Calculated properties

Crystal, Space group, System, Functional, Largest shift of a host atom [Å]
Nb2SC MAX phase, -, "neutral C self-interstitial (C(i)), cell size N_atoms = 32", DFT-PBEsol, 0.690
SnSiO4, Cmmm, "neutral O interstitial, 24-atom cell", DFT-PBE, 0.712
Hf5ZrN6, P2/m, "neutral N self-interstitial (N(i)), cell size N_atoms = 24", DFT-PBEsol, 0.280
rock-salt HfC, Fm-3m, "neutral H interstitial, 32-atom cell", DFT (r2SCAN), 0.084
tungsten mononitride, P3m1, "neutral B interstitial defect (B(i)), +1% biaxial strain in the (0001) plane, 36-atom supercell", DFT-PBEsol, 0.759
GeBiSbSe4, R3m, "neutral Se self-interstitial (Se(i)), cell size N_atoms = 28", rev-vdW-DF2, 1.177
K4PtNiH4, P4/mmm, "neutral K self-interstitial (K(i)), cell size N_atoms = 30", DFT-PBEsol, 0.577
Ti2CdPb, I4/mmm, "neutral Cd self-interstitial (Cd(i)), cell size N_atoms = 32", DFT-PBE, 0.819
Ga3Al3N5P, P3m1, "neutral N interstitial, 36-atom cell", DFT (r2SCAN), 0.936
W2MoN3, P-6m2, "neutral B interstitial defect (B(i)), cell size N_atoms = 24", DFT (LDA), 1.584
cubic aluminium trifluoride, -, "neutral H interstitial defect (H(i)), cell size N_atoms = 32", DFT (r2SCAN), 0.012
GaAl3N4, Pm, "neutral N interstitial, 32-atom cell", DFT-PBEsol, 0.644
zirconium titanate, Pc, "neutral O self-interstitial (O(i)), cell size N_atoms = 24", DFT (r2SCAN), 0.366
Rb3NaMg4F12, Im-3m, "neutral Cu interstitial defect (Cu(i)), cell size N_atoms = 40", DFT-PBE, 1.132
PdNiP, P31m, "neutral C interstitial defect (C(i)), cell size N_atoms = 27", DFT-PBEsol, 0.756
Li6LaYBi4, P2/m, "neutral Li self-interstitial (Li(i)), cell size N_atoms = 24", DFT-PBE, 0.449
nickelous oxide, R-3m, "neutral H interstitial defect (H(i)), cell size N_atoms = 28", DFT-PBEsol, 0.329
In2GaN3, P3m1, "neutral In interstitial, 36-atom cell", DFT-PBE, 1.994
molybdenum monophosphide, P3m1, "neutral P self-interstitial (P(i)), cell size N_atoms = 36", DFT-PBEsol, 0.323
Ga3P2As, Cm, "neutral Li interstitial, 36-atom cell", DFT (r2SCAN), 0.068
silicon(IV) oxide, P1, "neutral F interstitial defect (F(i)), cell size N_atoms = 24", DFT-PBEsol, 1.258
Ba3AlAs3, Cmce, "neutral Cu interstitial defect (Cu(i)), cell size N_atoms = 28", DFT-PBEsol, 0.666
WZ indium monoarsenide, -, "neutral In self-interstitial (In(i)), -3% biaxial strain in the (0001) plane, 36-atom supercell", DFT-PBE, 0.232
GeSi2N4, P21/m, "neutral N self-interstitial (N(i)), cell size N_atoms = 28", DFT-PBEsol, 1.506